formula & case & theory & remark & kinematic minimum of the He ion energy for producing the threshold recoil [eV] & kinematic minimum of the Ne ion energy for producing the threshold recoil [eV] & kinematic minimum of the Ar ion energy for producing the threshold recoil [eV] & kinematic minimum of the Kr ion energy for producing the threshold recoil [eV] & kinematic minimum of the Xe ion energy for producing the threshold recoil [eV] & minimum electron kinetic energy needed to reach the recoil threshold [keV] \\
\hline
monolayer of MoS2 with S replaced by Cl at 2.9 per nm² & recoil ejection of Mo from the surface, kick along the outward normal to the Mo atom, which has 4 Mo-S and 2 Mo-Cl bonds to the surface and lies 1.90 Å below the highest atom, 1.40 nm² cell at 0 K & r2SCAN molecular dynamics & not checked against measurements; it passes close to another atom; from the kinematics of one elastic head-on hit from behind, so not a sputtering threshold & 77.3 & 20.7 & 14.3 & 11.9 & 12.2 & 379 \\
surface obtained by adding 12.6 F atoms per nm² to bare Al(100) & recoil ejection of Al from the surface, kick along the outward normal to the Al atom, which has 6 Al-F and 2 Al-Al bonds to the surface and lies 1.16 Å below the highest atom, 1.27 nm² cell at 0 K & r2SCAN molecular dynamics & this method missed its lab check on differences between elements' cohesive energies; it probably has to squeeze past another atom; from the kinematics of one elastic head-on hit from behind, so not a sputtering threshold & 28.4 & 13.0 & 13.3 & 17.3 & 22.6 & 138 \\
Pt(111), with a quarter layer of O in fcc hollows (2×2) & recoil ejection of O from the surface, kick along the outward normal to the O atom, which has 3 O-Pt bonds to the surface and is outermost, 1.07 nm² cell at 0 K & r2SCAN molecular dynamics & this method missed its lab check on differences between elements' cohesive energies; from the kinematics of one elastic head-on hit from behind, so not a sputtering threshold & 6.74 & 4.37 & 5.28 & 8.01 & 11.1 & 30.5 \\
rearranged form of bare monoclinic HfO2(001), then modified (O replaced by 2 F: 0.9 per nm²) & recoil ejection of Hf from the surface, kick along the outward normal to the Hf atom, which has 5 Hf-O and 1 Hf-F bonds to the surface and lies 1.20 Å below the highest atom, 1.06 nm² cell at 0 K & r2SCAN molecular dynamics & not checked against measurements; may be off, as the trajectory didn't conserve energy well; from the kinematics of one elastic head-on hit from behind, so not a sputtering threshold & 204 & 47.8 & 29.2 & 20.1 & 17.9 & 798 \\